Simulation summary

HSE06, on the structure from r2SCAN+rVV10, of the electrons alone, at long wavelengths predicts that orthorhombic K3Be4(P3O10)(PO4)2 (space group P21212, No. 18) has a HSE06 refractive index of 1.482 and a HSE06 birefringence of 0.009.
HSE06, on the structure from r2SCAN+rVV10, of the electrons alone, at long wavelengths gives orthorhombic BeP2O6 (space group C2221, No. 20) a HSE06 refractive index of 1.472 and a HSE06 birefringence of 0.016.
HSE06, on the structure from r2SCAN, of the electrons alone, at long wavelengths predicts that orthorhombic Al2O3 (space group Cmc21, No. 36) has a HSE06 refractive index of 1.735 and a HSE06 birefringence of 0.019. Measurements on Al2O3 (corundum, R-3c) find a refractive index of 1.77 (298 K). Measurements on Al2O3 (phase not stated) find a size of the birefringence of 0.008.
HSE06, on the structure from r2SCAN, of the electrons alone, at long wavelengths gives rhombohedral LuInF6 (space group R-3, No. 148) a HSE06 refractive index of 1.399 and a HSE06 birefringence of 0.004.